Computed values

1. CuTa₃ (111) in Pm3̄m, film 9.3 angstroms in thickness: PW91 (remark: doubtful: it includes the strain energy of another functional's geometry) specific surface energy 2.4 J m-2
2. Fe₆Mn (001) in C2/m, film 11.3 angstroms in thickness: r²SCAN (remark: doubtful: it includes the strain energy of another functional's geometry) specific surface energy 2.2 J m-2
3. MoP₃TaW (112̄0) in P3m1, film 9.7 angstroms in thickness: PBEsol specific surface energy 2.7 J m-2
4. AuGaLi (110) in F4̄3m, film 6.4 angstroms in thickness: PBEsol specific surface energy 0.7 J m-2
5. Ni₄Pd (001) in C2/m, film 10.6 angstroms in thickness: PBEsol specific surface energy 2.8 J m-2
6. A-type Lu₂O₃ (0001), film 5.7 angstroms in thickness: PBEsol specific surface energy 0.9 J m-2
7. CrRuCuIn in P4mm, (110) surface, 6.8 Å film: PET-OMat-S (machine-learned potential) (remark: not the ground state) specific surface energy 1.3 J m-2
8. rock-salt CdO (001), film 7.1 angstroms in thickness: PBE (remark: doubtful: it includes the strain energy of another functional's geometry) specific surface energy 0.5 J m-2; vs observed: CdO (Fm-3m): mean surface energy = 0.5 J/m² (rough surface enthalpy from heat of dissolution of powder, heat of solution calorimetry)
9. NiAg in Pm-3m, (110) surface, 17.0 Å film: PBE (remark: doubtful: it includes the strain energy of another functional's geometry) specific surface energy 1.2 J m-2
10. brookite O₂Ti (010), film 13.8 angstroms in thickness: PET-OMAD-S (machine-learned potential) specific surface energy 1.0 J m-2; vs observed: O2Ti (brookite, Pbca): mean surface energy = 1 J/m² (calorimetry)
11. AlCuTi₂ (110) in Pmmm, film 4.6 angstroms in thickness: SevenNet-l3i5 (machine-learned potential) specific surface energy 1.3 J m-2
12. CrNi3 in P-6m2, (11-20) surface, 4.9 Å film: SevenNet-l3i5 (machine-learned potential) specific surface energy 2.6 J m-2